Simulation summary

vacuum-separated HfO₂ (111) slab containing 3 cation planes and constructed from the non-centrosymmetric orthorhombic structure (space group Pca2_1), polarization along c, 1 F⁻ adsorbed on the positive surface and 1 O replaced by F on the negative surface per 45 Å² cell | r2SCAN+rVV10 (remark: not checked against measurements) | surface stress along the cell's 7.11 Å edge (positive if tensile): 4.14 N/m | surface stress perpendicular to the cell's 7.11 Å edge (positive if tensile): 3.26 N/m | magnitude of the shear surface stress along the cell's 7.11 Å edge: 0.10 N/m